## clean Si(100)-p(2×2) buckled-dimer surface after addition of 6.8 HBr per nm², recoil ejection of Br from the surface, outermost Br atom with 1 Br-Si bond to the surface, 4.076 eV recoil along the outward surface normal, 1.18 nm² cell, 0 K, single trajectory
r²SCAN molecular dynamics results
remark: may be off, as the trajectory didn't conserve energy well
gain in potential energy (at 583.79 fs): 3.07 eV
gain in potential energy (at 823.59 fs): 3.24 eV